Simulation summary

DFT (PBEsol) run on BaSrAg4 in Immm finished: enthalpy of formation = -0.24 eV per atom
OFR2 run on Ru3Ir in Pmm2 finished: enthalpy of formation = -0.05 eV per atom
hybrid DFT (HSE06) run on Ti3Te2Se in R32 finished: enthalpy of formation = -0.87 eV per atom
optB86b-vdW run on Zr2Zn in I4/mmm (remark: doubtful: it includes the strain energy of another functional's geometry) finished: enthalpy of formation = -0.18 eV per atom
PET-OMAD-S (machine-learned potential) run on Al5N2As2Sb in R3m finished: enthalpy of formation = -0.32 eV per atom
hybrid DFT (HSE06) run on ScZrSi2Bi2 in P4mm finished: enthalpy of formation = -0.43 eV per atom
SevenNet-l3i5 (machine-learned potential) run on NaTbO2 in I41/amd finished: enthalpy of formation = -2.79 eV per atom
r2SCAN+D3(BJ) run on SrCd2As2O8 in R-3 finished: enthalpy of formation = -1.81 eV per atom
SevenNet-l3i5 (machine-learned potential) run on LaYLuAlO6 in R3 finished: enthalpy of formation = -3.37 eV per atom
r2SCAN+SOC run on MoSi2C3 in P63mc finished: enthalpy of formation = 0.03 eV per atom
r2SCAN+rVV10 run on ZnPt2Si2 in C2/m finished: enthalpy of formation = -0.52 eV per atom
hybrid DFT (HSE06) run on Li5HBr3F in Cm finished: enthalpy of formation = -1.63 eV per atom
DFT (r2SCAN) run on Hf3Nb3Pd2 in Immm finished: enthalpy of formation = -0.21 eV per atom
hybrid DFT (HSE06) run on Rb2AuF in Cmcm finished: enthalpy of formation = -1.41 eV per atom
DFT (r2SCAN) run on GdSH in P63/mmc finished: enthalpy of formation = -1.75 eV per atom
MACE-MPA-0 (machine-learned potential) run on Ba2NiCu in Amm2 (remark: doubtful: it relaxed to a cell whose proportions differ from the given one's by over 8%) finished: enthalpy of formation = 0.02 eV per atom